Ru₂Y (111) surface (space group Fd3̄m, No. 227) | BEEF-vdW, on RPBE's structures | N adsorption energy (BEEF-vdW): -0.95 eV
LaZn2 (space group Imma), (011) surface | BEEF-vdW, on RPBE's structures | N adsorption energy (BEEF-vdW): -1.22 eV